Calculated properties

Within r2SCAN+rVV10, the (101) surface plane of ordered CuAlTe0.5Se1.5 [#5] is found to have a surface energy of 0.61 J/m2.

Within PBEsol, the (021) surface of C49 HfSi2 [Cmcm] is found to have a surface energy of 1.61 J/m2.

Within LDA, the (10-10) surface plane of InHf3N2 [#194] is found to have a surface energy of 1.90 J/m2.

The (20-21) surface plane of Fe3GaSi2 [#191] was studied in r2SCAN, where its surface energy equals 1.95 J/m2.

The (010) surface plane of Ta6NbW3 [#11] was studied in r2SCAN, where its surface energy equals 2.81 J/m2.

The (11-1) surface of Ga16MoSi15O48 [P312] was studied in r2SCAN, where its surface energy equals 1.14 J/m2.

Within r2SCAN, the (010) surface plane of Au12ZnIn3 [#25] is found to have a surface energy of 0.67 J/m2.

Within r2SCAN, the (010) surface of Cd15Be8RuO24 [P1] is found to have a surface energy of 0.80 J/m2.

Within r2SCAN, the (011) surface plane of Li3FeN2 [#72] (remark: perhaps lowered by a distortion) is found to have a surface energy of 1.53 J/m2.

Within r2SCAN+rVV10, the (010) surface of K2PdAs2 [Cmcm] is found to have a surface energy of 0.34 J/m2.

Within r2SCAN, the (10-10) surface plane of In2Ga4O9 [#165] is found to have a surface energy of 1.33 J/m2.

Within r2SCAN, the (100) surface plane of NaAg7Ga8O16 [#1] is found to have a surface energy of 1.00 J/m2.

The (10-1) surface plane of PdTe7Se32 [#1] was studied in r2SCAN+rVV10, where its surface energy equals 0.20 J/m2.

Within r2SCAN, the (001) surface plane of Zr3TlO [#63] is found to have a surface energy of 1.56 J/m2.

The (22-1) surface plane of CdSe2O5 [#15] was studied in r2SCAN+rVV10, where its surface energy equals 0.39 J/m2.

The (010) surface plane of Ag2CdSnSeS3 [#8] was studied in r2SCAN (remark: perhaps lowered by a distortion), where its surface energy equals 0.44 J/m2.